Computed values

When Fm-3m CoSi2(111) on Fm-3m Ca(111) is calculated with r²SCAN+rVV10, the work of separation is 2.87 J/m², the shortest distance across is 2.89 Å and the contact potential is 2.08 eV.
We ran r2SCAN on the interface between Re3Ta and a-SiO2 (remark: a learned potential made the glass) and found that its effective work function is 4.251 eV and its work function of the parted electrode is 4.148 eV.